Computed values

DFT (r2SCAN) gives interstitial Ga in amorphous HfO2 (charge state +1, ground-state site in each structural model, averaged over models) (remark: this method missed its lab check; a learned potential made the glass) a nearest-neighbor distance of Ga of 1.94 angstrom.